Task: estimate the r2SCAN result for an O atom (bonded to 1 Ga and 2 Zn; 2.87 Å from the defect) at an O vacancy holding one H (charge +1; as H on metal; the missing O was bonded to 1 Ga and 3 Zn; nearest metals Ga at 1.8 Å, Zn at 1.9 Å, Zn at 2.9 Å, Zn at 3.1 Å and Ga at 3.3 Å) in amorphous InGaZnO4 (cooled at 3 K/ps) (remark: such values missed their lab check; a learned potential made the glass; includes a lasting rearrangement of the glass).
Answer: quadrupole coupling C_Q of ¹⁷O 5.31 MHz and field-gradient asymmetry η 0.66